Computed values

Crystal, Space group, Functional, Result
HfNa2Li2Te4, "C222, #21", HSE06, calculated minimum direct band gap 3.538 eV
AlPt4Ge3, "Pm, #6", r2SCAN, cell volume per atom 16 A^3/atom